{"compound": "H-covered GaN(0001) surface with (2×2) periodicity and N adatoms", "system": "neutral Mg atom on Ga's site, 1.05 nm² surface cell", "method": "r²SCAN+rVV10", "remark": "includes a rearrangement of the surface; the polar slab has an unscreened field", "mean length of the Mg atom's bonds to the host (in the top atomic layer (a covered site)) [Å]": 1.96}